We ran v2-sregTM on a two-dimensional crystal of monoclinic Zr3Hf2Se7Te3 [Cm] (1-layer) and found that its EA is 5.02 eV.
When a sheet of Tl2ReBr6 [C2/m] (2 layers) is calculated with HSEsol (remark: not the ground state), the EA is 4.50 eV.